Calculations on the band of the Si-O stretch of OH bonded to Si (mixed with the motion of the slab's own bonds; Si-O stretch of O bonded to Mo and Si; the higher in wavenumber of 2 such; 4 modes per cell) at the reacting site after the step O-H* + O-MoOCl3* → (O)2MoOCl2* + HCl (earlier: MoOCl4 binds at O-H and loses Cl as HCl) on OH-terminated amorphous SiO2 (4.1 OH nm⁻²) (1.5 nm² cell) with rev-vdW-DF2 (remark: not checked against measurements; one small patch, and a learned potential made the glass; the product may have lower forms) yield an infrared intensity (per cell, field normal to the surface) of 210 km/mol.
Calculations on the band of the symmetric N-H stretch of weakly hydrogen-bonded NH2 bonded to Si (one mode per cell) at the reacting site after the step N-H* + SiMe3(NMe2) → N-SiMe3* + HNMe2 on amorphous Si3N4 slab bearing 4.3 NH2 and 4.3 NH per square nanometer of surface (1.2 nm² cell) with GGA-PBEsol (remark: not checked against measurements; one small patch, and a learned potential made the glass; the product may have lower forms) yield an infrared intensity (per cell, field normal to the surface) of 1.7 km/mol.
Calculations on the band of the antisymmetric C-H stretch of CH3 bonded to Si (6 modes per cell) at the reacting site before the step O-SiMe3* + Al2Me6 → O-Al2Me5* + SiMe4 (earlier: SiMe3(NMe2) binds at O-H and loses NMe2 as HNMe2) on hydroxylated α-Al2O3(0001), with 15.3 bridging OH per nm² (1.4 nm² cell) with GGA-PBEsol (remark: not checked against measurements; rough, from few k-points) yield an infrared intensity (per cell, summed over both in-plane directions) of 54 km/mol.
Calculations on the band of the umbrella of SiH3 bonded to O (mixed with the antisymmetric deformation of SiH3 bonded to O; one mode per cell) at the reacting site before the step O-SiH3* + H2O → O-SiH2(OH)* + H2 (earlier: SiH3(NiPr2) binds at O-H and loses NiPr2 as HNiPr2) on OH-terminated amorphous InGaZnO4 (6.9 OH nm⁻²) (1.2 nm² cell) with GGA-PBEsol (remark: not checked against measurements; one small patch, and a learned potential made the glass; rough, from few k-points) yield an infrared intensity (per cell, summed over both in-plane directions) of 160 km/mol.
With r²SCAN+rVV10, we obtain for the band of the bend of CH bonded to two C and Ru (the 5th highest in wavenumber of 6 such; one mode per cell) at the reacting site before the step C5H5* → C5H4* + H* (earlier: Cp is adsorbed alone) on clean Ru(0001) surface (1.0 nm² cell) (remark: not checked against measurements) an infrared intensity (per cell, field normal to the surface) of 0.0 km/mol.
With GGA-PBEsol, we obtain for the band of the skeletal bend at Si bonded to three F and Mo (mixed with the Mo-F stretch of F bonded to Mo and Si; the lower in wavenumber of 2 such; one mode per cell) at the reacting site before the step F* + SiF3* → SiF4 (earlier: SiF4 dissociates at its bond to F) on clean Mo(110) surface (1.1 nm² cell) (remark: not checked against measurements) an infrared intensity (per cell, field normal to the surface) of 0.0 km/mol.
With GGA-PBEsol, we obtain for the band of the symmetric Si-Cl stretch of Cl bonded to Si (mixed with the Si-Si stretch of Si bonded to three Cl and Si; motion of the slab's own bonds; one mode per cell) at the reacting site after the step Si-H* + SiCl4 → Si-SiCl3* + HCl on H/Si(100)-(2×1) at 1 ML coverage (one H on each dimerized Si) (1.2 nm² cell) (remark: not checked against measurements; the product may have lower forms; less sure, as it couples to atoms that were held) an infrared intensity (per cell, field normal to the surface) of 7.5 km/mol.
With rev-vdW-DF2, we obtain for the band of the umbrella of CH3 bonded to C (2 modes per cell) at the reacting site after the step ZnEt2 → ZnEt* + Et* on bare Ir(111) (1.0 nm² cell) (remark: not checked against measurements; the product may have lower forms) an infrared intensity (per cell, field normal to the surface) of 2.6 km/mol.
Calculations on the band of the symmetric C-H stretch of CH3 bonded to C (one mode per cell) at the reacting site after the step O-H* + Ru(EtCp)(dmpd) → O-Ru(EtCp)* + Hdmpd (dmpd = 2,4-dimethylpentadienyl) on hydroxylated monoclinic HfO2(-111) with terminal and bridging OH densities of 2.3 and 2.3 nm⁻² respectively (1.3 nm² cell) with r²SCAN+rVV10 (remark: not checked against measurements; the product may have lower forms) yield an infrared intensity (per cell, field normal to the surface) of 0.0 km/mol.